Calculated properties

When an Ag_i center in Mg3BN3 [P4/mmm] is calculated with the study of a defect (r²SCAN, against HSE06's band edges), the ΔHf of the defect at EF = E_VBM + Eg/2 in its most favorable growth limit is 5.11 eV and the midgap interstitial formation energy E_form relative to the elemental phase is 5.11 eV.